First-principles data

Compound	Symmetry	Case	Theory	Remark	Result
MgCd7SSe7	P3m1	-1.5% biaxial strain in the (0001) plane	mBEEF	-	E_strained − E_unstrained 4.110 meV per atom; average in-plane stress (tensile positive) -1.337 GPa
GaBP2	P-4m2	-0.5% uniaxial strain along [001]	PBEsol	-	E_strained − E_unstrained 0.231 meV per atom; σ (uniaxial, tension positive) -0.946 GPa
CsK3Cl4	Cmmm	+4.5% biaxial strain in the (010) plane, other dimensions held	PBEsol	-	E_strained − E_unstrained 15.52 meV per atom; average in-plane stress (tensile positive) 1.436 GPa
Pt2SeS	Fmmm	-1.5% uniaxial strain along [100]	r2SCAN	-	E_strained − E_unstrained 2.024 meV per atom; σ (uniaxial, tension positive) -2.143 GPa
kotulskite (PdTe)	P63/mmc	+2.4% biaxial strain in the (10-10) plane, other dimensions held	PET-MAD-S 1.6 (machine-learned potential)	-	E_strained − E_unstrained 14.03 meV per atom; average in-plane stress (tensile positive) 4.002 GPa
C	Fd-3m	+2.4% uniaxial strain along [111]	AIREBO (force field)	-	E_strained − E_unstrained 13.72 meV per atom; σ (uniaxial, tension positive) 31.33 GPa
monoclinic InTaO4	-	+4.5% shear strain between [100] and [010]	MS0	-	E_strained − E_unstrained 5.246 meV per atom; shear stress 3.091 GPa
NiAs-type AuSn	-	+2.4% biaxial strain in the (0001) plane	WC	doubtful	E_strained − E_unstrained 11.99 meV per atom
BaSr5SSe3Te2	Cm	-0.8% uniaxial strain along [100]	r2SCAN	-	E_strained − E_unstrained 0.538 meV per atom; σ (uniaxial, tension positive) -0.650 GPa
B2PSb	R3m	+1.5% biaxial strain in the (11-20) plane	r2SCAN	-	E_strained − E_unstrained 6.563 meV per atom; average in-plane stress (tensile positive) 4.691 GPa
Ga3AlN4	P-43m	+1.6% uniaxial strain along [001]	GFN1-xTB (tight binding)	-	E_strained − E_unstrained 1.009 meV per atom; σ (uniaxial, tension positive) 1.613 GPa
Pb3SnS4	R-3m	+2.4% biaxial strain in the (0001) plane, other dimensions held	SevenNet-0 (machine-learned potential)	-	E_strained − E_unstrained 10.01 meV per atom; average in-plane stress (tensile positive) 2.399 GPa
litharge (PbO)	-	-0.8% uniaxial strain along [100]	LDA	-	E_strained − E_unstrained 0.046 meV per atom; σ (uniaxial, tension positive) -0.088 GPa
Cu2CdGeS2Se2	Fmm2	-1.2% biaxial strain in the (001) plane	r2SCAN	-	E_strained − E_unstrained 1.581 meV per atom; average in-plane stress (tensile positive) -1.000 GPa
Ba2Ta2O7	Imma	+2.4% shear strain between [001] and [010]	PET-MAD-S 1.6 (machine-learned potential)	-	E_strained − E_unstrained 2.453 meV per atom; shear stress 2.244 GPa
Nb3CrC4	Pm-3m	-2% biaxial strain in the (001) plane	PET-OMat-S (machine-learned potential)	-	E_strained − E_unstrained 18.66 meV per atom; average in-plane stress (tensile positive) -14.14 GPa
AlBP2	P-4m2	+0.5% biaxial strain in the (001) plane	r2SCAN	-	E_strained − E_unstrained 0.523 meV per atom; average in-plane stress (tensile positive) 1.099 GPa
orthorhombic CdP2	-	+2.4% biaxial strain in the (001) plane, other dimensions held	PBEsol	-	E_strained − E_unstrained 11.58 meV per atom; average in-plane stress (tensile positive) 3.206 GPa
zincblende BeSe	-	+3% shear strain between [001] and [110]	GFN1-xTB (tight binding)	-	E_strained − E_unstrained 4.194 meV per atom; shear stress 2.635 GPa
Mg3ZnO4	Cmmm	+1.2% biaxial strain in the (001) plane	PET-MAD-S 1.6 (machine-learned potential)	-	E_strained − E_unstrained 3.022 meV per atom; average in-plane stress (tensile positive) 4.246 GPa
PbO2	I4/m	-3% uniaxial strain along [110]	r2SCAN	-	E_strained − E_unstrained 1.779 meV per atom; σ (uniaxial, tension positive) -1.009 GPa
Li3Sb	Fm-3m	+3.6% shear strain between [110] and [001]	optPBE-vdW	-	E_strained − E_unstrained 3.387 meV per atom; shear stress 1.705 GPa
LaPbSbO6	P312	-1% biaxial strain in the (11-20) plane	PET-MAD-S 1.6 (machine-learned potential)	-	E_strained − E_unstrained 1.494 meV per atom; average in-plane stress (tensile positive) -1.625 GPa
cadmoselite (CdSe)	-	+2% biaxial strain in the (10-10) plane, other dimensions held	Stillinger-Weber (force field)	-	E_strained − E_unstrained 8.599 meV per atom; average in-plane stress (tensile positive) 2.417 GPa
TaP	I41md	-2.4% uniaxial strain along [110], other dimensions held	B1WC	-	E_strained − E_unstrained 15.90 meV per atom; σ (uniaxial, tension positive) -13.69 GPa
hexagonal InGaO3	P63/mmc	-0.75% uniaxial strain along [11-20]	PBEsol	-	E_strained − E_unstrained 0.368 meV per atom; σ (uniaxial, tension positive) -1.368 GPa
AlN	-	-3.6% biaxial strain in the (10-10) plane	PET-OMat-S+D3(BJ) (machine-learned potential)	-	E_strained − E_unstrained 34.59 meV per atom; average in-plane stress (tensile positive) -15.00 GPa
LuZnPO	R-3m	-0.8% uniaxial strain along [1-100]	MACE-MPA-0 (machine-learned potential)	-	E_strained − E_unstrained 0.483 meV per atom; σ (uniaxial, tension positive) -1.213 GPa
A-type La2O3	-	+2.4% biaxial strain in the (10-10) plane	PBEsol	-	E_strained − E_unstrained 6.207 meV per atom; average in-plane stress (tensile positive) 2.642 GPa
Sn3SSe5	R3	+3.6% shear strain between [1-100] and [11-20]	rVV10	-	E_strained − E_unstrained 3.550 meV per atom; shear stress 1.194 GPa
Ba2ZrTiO6	Fm-3m	+1.5% uniaxial strain along [111]	MACE-MPA-0 (machine-learned potential)	-	E_strained − E_unstrained 2.218 meV per atom; σ (uniaxial, tension positive) 3.315 GPa
Cd2HgSe3	Cc	+0.75% biaxial strain in the (001) plane	Stillinger-Weber (force field)	-	E_strained − E_unstrained 1.006 meV per atom; average in-plane stress (tensile positive) 0.769 GPa